DFT results

crystal & space group & functional & surface formation energy [J/m²] \\
\hline
(01$\bar{1}$5) Ni2 Pd11 Sr5 surface & No. 166 & r²SCAN & 1.2 \\